## RhCl(PF3)2 + (CH3)2NNH2 → Rh(CH3N(CH3)NH)(PF3)2 + HCl (protonolysis, gas phase)
ωB97X-D3(BJ) results
length of the newly formed Rh–N bond in the first product: 2.02 Å
Mayer bond order of the first product's new rhodium–nitrogen bond: 1.23
Hirshfeld stockholder charge on the first product's rhodium atom: 0.05 e
new H–Cl bond length in the second product: 1.28 Å
Mayer bond index for the H-Cl bond formed in the second product: 0.99

## transition state of the gas-phase ligand exchange Rh(Me-amd)(CO)2 + GeH4 → RhH(CO)2 + GeH3N(C(CH3)(NCH3))(CH3), singlet path; Me-amd: N,N'-dimethylacetamidinate
ωB97X-D3(BJ) results
Rh···N separation in the bond undergoing cleavage: 2.05 Å
breaking-bond Rh-N MBO: 0.52
Ge···H separation in the bond undergoing cleavage: 1.62 Å
breaking-bond Ge-H MBO: 0.60
d(Rh–H) of the forming bond: 1.77 Å
Mayer bond order of the forming Rh-H bond: 0.36